Calculated properties

compound	space group	system	method	remark	result
splitting of a free HfO(OH) molecule into neutral Hf(OH) and O fragments	-	-	CCSD(T)//ωB97X-D3(BJ)	not checked against measurements	BDE at 0 K 7.29 eV
cubic Y2O3	-	point defect Ag_i	r2SCAN	the spin is unsure; a lower state may be missing; the guest may have taken a host atom's site	no. of unpaired e⁻ (charge -1) 0.0
bare W(110)	-	reaction HexSH → C6H13S* + H* (by C-H scission; HexSH = hexanethiol), 1.13 nm² cell	r2SCAN+rVV10	not checked against measurements	annealed-surface reaction energy, separated reactants to adsorbed products -2.98 eV
hexagonal La2O3	P-3m1	Rh on La's site	DD-RSH-CAM	less sure for a partly filled d or f shell; r2SCAN misplaces the host's 4f levels; the host's gap may be too wide	(5+/2+) CTL above the VBM 1.46 eV; (5+/2+) CTL below the CBM 4.82 eV; (0/−) CTL above the VBM 2.79 eV; (0/−) CTL below the CBM 3.49 eV; (−/2−) CTL above the VBM 3.79 eV; (−/2−) CTL below the CBM 2.49 eV